When the gas-phase reaction YCl3(NHMe2) → YCl3 + HNMe2 is calculated with a collision-limit estimate on ωB97M-V//PBE0-D3(BJ) (remark: not checked against measurements), the maximum possible log10 k∞ at 200 °C, k∞ in s⁻¹ is 0.2, the maximum possible log10 k∞ at 300 °C, k∞ in s⁻¹ is 3.4 and the maximum possible log10 k∞ at 400 °C, k∞ in s⁻¹ is 5.6. We ran a collision-limit estimate on PBE0-D3(BJ) on the gas-phase reaction Te(SiMe3)Cl → TeCl + SiMe3 (remark: not checked against measurements; spin-orbit coupling is treated only roughly) and found that its maximum possible log10 k∞ at 200 °C, k∞ in s⁻¹ is -11.9, its maximum possible log10 k∞ at 300 °C, k∞ in s⁻¹ is -6.7 and its maximum possible log10 k∞ at 400 °C, k∞ in s⁻¹ is -3.1. When the gas-phase reaction WCl5(SH) → WCl5 + SH is calculated with a collision-limit estimate on PBE0-D3(BJ) (remark: not checked against measurements; spin-orbit coupling is treated only roughly), the maximum possible log10 k∞ at 200 °C, k∞ in s⁻¹ is 1.9, the maximum possible log10 k∞ at 300 °C, k∞ in s⁻¹ is 4.6 and the maximum possible log10 k∞ at 400 °C, k∞ in s⁻¹ is 6.5. We ran a collision-limit estimate on CCSD(T)//PBE0-D3(BJ) on the gas-phase reaction CdEt → Cd + Et (remark: not checked against measurements; at the collision or kT/h limit) and found that its maximum possible log10 k∞ at 200 °C, k∞ in s⁻¹ is 13.0 and its maximum possible log10 k∞ at 300 °C, k∞ in s⁻¹ is 13.1. We ran a collision-limit estimate on r2SCAN-D4//PBE0-D3(BJ) on the gas-phase reaction GeH2I2 → GeHI2 + H (remark: not checked against measurements) and found that its maximum possible log10 k∞ at 200 °C, k∞ in s⁻¹ is -16.2, its maximum possible log10 k∞ at 300 °C, k∞ in s⁻¹ is -10.4 and its maximum possible log10 k∞ at 400 °C, k∞ in s⁻¹ is -6.3. We ran a collision-limit estimate on ωB97M(2)//PBE0-D3(BJ) on the gas-phase reaction PH2(NHtBu) → PH2 + NHtBu (remark: not checked against measurements) and found that its maximum possible log10 k∞ at 200 °C, k∞ in s⁻¹ is -15.0, its maximum possible log10 k∞ at 300 °C, k∞ in s⁻¹ is -9.0 and its maximum possible log10 k∞ at 400 °C, k∞ in s⁻¹ is -4.9. When the gas-phase reaction Ag(hfac)(vtms) → Ag(hfac) + SiMe3(vinyl) (hfac: hexafluoroacetylacetonato, vtms: vinyltrimethylsilane) is calculated with a collision-limit estimate on ωB97M(2)//PBE0-D3(BJ) (remark: not checked against measurements), the maximum possible log10 k∞ at 200 °C, k∞ in s⁻¹ is 4.7, the maximum possible log10 k∞ at 300 °C, k∞ in s⁻¹ is 7.3 and the maximum possible log10 k∞ at 400 °C, k∞ in s⁻¹ is 9.1. When the gas-phase reaction GeF3 → GeF2 + F is calculated with a collision-limit estimate on ωB97M-V//PBE0-D3(BJ) (remark: not checked against measurements), the maximum possible log10 k∞ at 200 °C, k∞ in s⁻¹ is -13.3, the maximum possible log10 k∞ at 300 °C, k∞ in s⁻¹ is -8.1 and the maximum possible log10 k∞ at 400 °C, k∞ in s⁻¹ is -4.4. We ran a collision-limit estimate on ωB97M-V//PBE0-D3(BJ) on the gas-phase reaction BHI2 → BI2 + H (remark: not checked against measurements) and found that its maximum possible log10 k∞ at 200 °C, k∞ in s⁻¹ is -30.7, its maximum possible log10 k∞ at 300 °C, k∞ in s⁻¹ is -22.4 and its maximum possible log10 k∞ at 400 °C, k∞ in s⁻¹ is -16.6. We ran a collision-limit estimate on CCSD(T)//PBE0-D3(BJ) on the gas-phase reaction MoCl4(NCMe)2 → MoCl4(NCMe) + MeCN (NCMe: acetonitrile) (remark: not checked against measurements; at the collision or kT/h limit) and found that its maximum possible log10 k∞ at 300 °C, k∞ in s⁻¹ is 13.1. When the gas-phase reaction AlMe2(OMe) → AlMe(OMe) + Me is calculated with a collision-limit estimate on ωB97M(2)//PBE0-D3(BJ) (remark: not checked against measurements), the maximum possible log10 k∞ at 200 °C, k∞ in s⁻¹ is -20.8, the maximum possible log10 k∞ at 300 °C, k∞ in s⁻¹ is -14.0 and the maximum possible log10 k∞ at 400 °C, k∞ in s⁻¹ is -9.3. We ran a collision-limit estimate on ωB97M(2)//PBE0-D3(BJ) on the gas-phase reaction In(iPrCp) → In + iPrCp (remark: not checked against measurements; spin-orbit coupling is treated only roughly) and found that its maximum possible log10 k∞ at 200 °C, k∞ in s⁻¹ is -17.7, its maximum possible log10 k∞ at 300 °C, k∞ in s⁻¹ is -11.6 and its maximum possible log10 k∞ at 400 °C, k∞ in s⁻¹ is -7.4. When the gas-phase reaction ZrCl3(OiPr) → ZrCl2(OiPr) + Cl is calculated with a collision-limit estimate on ωB97M-V//PBE0-D3(BJ) (remark: not checked against measurements), the maximum possible log10 k∞ at 200 °C, k∞ in s⁻¹ is -36.5, the maximum possible log10 k∞ at 300 °C, k∞ in s⁻¹ is -27.2 and the maximum possible log10 k∞ at 400 °C, k∞ in s⁻¹ is -20.6. We ran a collision-limit estimate on PBE0-D3(BJ) on the gas-phase reaction Mg(CF3)2 → Mg(CF3) + CF3 (remark: not checked against measurements) and found that its maximum possible log10 k∞ at 200 °C, k∞ in s⁻¹ is -8.3, its maximum possible log10 k∞ at 300 °C, k∞ in s⁻¹ is -3.6 and its maximum possible log10 k∞ at 400 °C, k∞ in s⁻¹ is -0.3. When the gas-phase reaction Cr(C2Me2)(CO)5 → Cr(CO)5 + butyne (C2Me2: 2-butyne, butyne: 2-butyne) is calculated with a collision-limit estimate on ωB97M(2)//PBE0-D3(BJ) (remark: not checked against measurements), the maximum possible log10 k∞ at 200 °C, k∞ in s⁻¹ is 5.4, the maximum possible log10 k∞ at 300 °C, k∞ in s⁻¹ is 7.7 and the maximum possible log10 k∞ at 400 °C, k∞ in s⁻¹ is 9.3. When the gas-phase reaction SeClI → SeCl + I is calculated with a collision-limit estimate on ωB97M(2)//PBE0-D3(BJ) (remark: not checked against measurements; spin-orbit coupling is treated only roughly), the maximum possible log10 k∞ at 200 °C, k∞ in s⁻¹ is -1.9, the maximum possible log10 k∞ at 300 °C, k∞ in s⁻¹ is 1.1 and the maximum possible log10 k∞ at 400 °C, k∞ in s⁻¹ is 3.2. When the gas-phase reaction Ru(acac)2(CO)2 → Ru(acac)2(CO) + CO (acac: acetylacetonato) is calculated with a collision-limit estimate on PBE0-D3(BJ) (remark: not checked against measurements), the maximum possible log10 k∞ at 200 °C, k∞ in s⁻¹ is -1.1, the maximum possible log10 k∞ at 300 °C, k∞ in s⁻¹ is 2.3 and the maximum possible log10 k∞ at 400 °C, k∞ in s⁻¹ is 4.6. When the gas-phase reaction Pd(allyl)(hfac) → Pd(hfac) + allyl (hfac: hexafluoroacetylacetonato) is calculated with a collision-limit estimate on ωB97M(2)//PBE0-D3(BJ) (remark: not checked against measurements), the maximum possible log10 k∞ at 200 °C, k∞ in s⁻¹ is -14.8, the maximum possible log10 k∞ at 300 °C, k∞ in s⁻¹ is -8.7 and the maximum possible log10 k∞ at 400 °C, k∞ in s⁻¹ is -4.4. When the gas-phase reaction AlMe2Cl(NHMe2) → AlMe2Cl + HNMe2 is calculated with a collision-limit estimate on PBE0-D3(BJ) (remark: not checked against measurements), the maximum possible log10 k∞ at 200 °C, k∞ in s⁻¹ is 4.2, the maximum possible log10 k∞ at 300 °C, k∞ in s⁻¹ is 6.7 and the maximum possible log10 k∞ at 400 °C, k∞ in s⁻¹ is 8.4. When the gas-phase reaction WCl3(OiPr)3 → WCl2(OiPr)3 + Cl is calculated with a collision-limit estimate on PBE0-D3(BJ) (remark: not checked against measurements; the functionals disagree widely), the maximum possible log10 k∞ at 200 °C, k∞ in s⁻¹ is -15.1, the maximum possible log10 k∞ at 300 °C, k∞ in s⁻¹ is -9.4 and the maximum possible log10 k∞ at 400 °C, k∞ in s⁻¹ is -5.4. When the gas-phase reaction BMeF2 → BMeF + F is calculated with a collision-limit estimate on r2SCAN-D4//PBE0-D3(BJ) (remark: not checked against measurements), the maximum possible log10 k∞ at 200 °C, k∞ in s⁻¹ is -59.9, the maximum possible log10 k∞ at 300 °C, k∞ in s⁻¹ is -46.4 and the maximum possible log10 k∞ at 400 °C, k∞ in s⁻¹ is -36.9. When the gas-phase reaction Ti(NH2)4 → Ti(NH2)3 + NH2 is calculated with a collision-limit estimate on CCSD(T)//PBE0-D3(BJ) (remark: not checked against measurements), the maximum possible log10 k∞ at 200 °C, k∞ in s⁻¹ is -21.7, the maximum possible log10 k∞ at 300 °C, k∞ in s⁻¹ is -14.8 and the maximum possible log10 k∞ at 400 °C, k∞ in s⁻¹ is -9.9. When the gas-phase reaction YCl3(PH3) → YCl3 + PH3 is calculated with a collision-limit estimate on ωB97M(2)//PBE0-D3(BJ) (remark: not checked against measurements), the maximum possible log10 k∞ at 200 °C, k∞ in s⁻¹ is 7.6, the maximum possible log10 k∞ at 300 °C, k∞ in s⁻¹ is 9.2 and the maximum possible log10 k∞ at 400 °C, k∞ in s⁻¹ is 10.3. We ran a collision-limit estimate on PBE0-D3(BJ) on the gas-phase reaction Ge(SH)4 → Ge(SH)3 + SH (remark: not checked against measurements) and found that its maximum possible log10 k∞ at 200 °C, k∞ in s⁻¹ is -14.4, its maximum possible log10 k∞ at 300 °C, k∞ in s⁻¹ is -8.8 and its maximum possible log10 k∞ at 400 °C, k∞ in s⁻¹ is -4.8.